Simulation summary

| formula | case | theory | remark | reactive adsorption energy relative to the gas-phase molecule (negative = exothermic) [eV] |
|---|---|---|---|---|
| benzaldehyde adsorbed on α-cristobalite SiO2(101) with 2.4 OSiMe3 and 2.4 OH per nm² | coverage 0.61 per nm², reacted: C8H9O (with CH3 from the surface, on Si) | r²SCAN+rVV10 | not checked against measurements; one of several forms of this termination; other products may be lower | -2.06 |
| hexafluorobutadiene adsorbed on Si(100)-(2×1), with one H on each dimer atom | coverage 0.85 per nm², reacted: split into C4F5 (on Si) and F (on Si), 1 C-F bond opened | ωB97M-V//r²SCAN+rVV10 | not checked against measurements; other products may be lower | -2.65 |